## inverse perovskite Ti3AlN, +3% uniaxial strain along [110], other dimensions held
DFT (PBE) results
average distance from each atom to its closest neighbor: 2.247 Å
distance from aluminum to the closest atom in its first coordination shell: 2.919 Å
distance from aluminum to the furthest atom in its first coordination sphere: 3.006 Å

## LiAg7O4 (C2/m, #12), +1.5% biaxial strain in the (100) plane
DFT (PBEsol) results
cell length a: 6.210 Å
lattice parameter b: 6.897 Å
unit cell dimension c: 9.271 Å
ρ_calc: 6.909 g/cm³
average distance from each atom to its closest neighbor: 1.977 Å
distance from silver to the closest atom in its first coordination shell: 2.034 Å

## IrCoGeSi (P21), -2% uniaxial strain along [001]
DFT (r2SCAN) results
volume per atom: 12.8 Å^3/atom

## Mo4Se7Te (Cm), +1% uniaxial strain along [001]
PET-OMat-S+D3(BJ) (machine-learned potential) results
volume per atom: 20.5 Å^3/atom

## Nb2CSi (Pmc21)
PET-OMAD-S (machine-learned potential) results
volume per atom: 13.8 Å^3/atom

## TaWC2 (R-3m, #166), +2.4% uniaxial strain along [1-100]
DFT (PBE) results
calculated energy gap: 0.00 eV

## TaSe2 (tantalum(IV) selenide), 2D form, -1% uniaxial strain in its plane, at right angles to a shortest lattice vector
PET-MAD-S 1.6 (machine-learned potential) results
softest optical mode frequency at q = 0 (negative if unstable): 126.8 cm^-1

## Ga6PAs5 (P3m1)
DFT (PBEsol) results
harmonic average of the effective mass of holes over crystal directions: 0.092 mₑ
GH: 44.91 GPa
E_VRH: 111.6 GPa
elastic stiffness c11: 139.7 GPa
elastic stiffness c12: 42.74 GPa

## Pb2FeBiO6 (Fm-3m, #225), at 7.5 GPa
TPSS results
remark: not the ground state
DOS near EF (about ±0.2 eV): 0.264 states/eV per atom
spin polarization near the Fermi level: -76.50 %
maximum local spin moment: 2.297 μB

## ordered TiSi0.5Ge0.5 (Pmmm, #47), -0.8% uniaxial strain along [100]
DFT (PBEsol) results
volume per atom: 14.8 Å^3/atom

## demicheleite-(Br) (bismuth thiobromide), +2.25% uniaxial strain along [010], other dimensions held
DFT-LDA results
harmonic average of the effective mass of holes over crystal directions: 0.661 mₑ
strain energy: 2.813 meV atom⁻¹
uniaxial stress σ (positive in tension): 1.521 GPa

## Ti3V2Si3 (P63/mcm, #193)
CHGNet 0.3.0 (machine-learned potential) results
volume per atom: 14.5 Å^3/atom